With OFR2, we obtain for TaPt$_{2}$Pd (Pmmn) a density of states within about 0.2 eV of the Fermi level of 0.431 states/eV per atom.
With r²SCAN, we obtain for substitutional Sc on the Ti site (Sc$_{Ti}$) (14-fold site) in Ti$_{5}$Ni$_{3}$ (P4/mmm) (on 1 of 20 sublattice sites) a density of states within about 0.4 eV of the Fermi level of 0.998 states/eV per atom.
With r²SCAN, we obtain for substitutional As on the Se site (As$_{Se}$) (site 2 of 2) in Cd$_{3}$S$_{2}$Se (R3) (on 1 of 4 sublattice sites) a lattice constant a of 7.278 Å, a lattice constant c of 20.82 Å, a mean distance from the doped site to its 4 nearest neighbours of 2.595 Å and a change in volume per atom of -0.153 %.
Calculations on Al$_{2}$SnWO$_{8}$ (Cm) with GGA-PBEsol yield a theoretical widest gap near the Fermi level of 2.098 eV and a theoretical gap between filled and empty levels of 2.098 eV.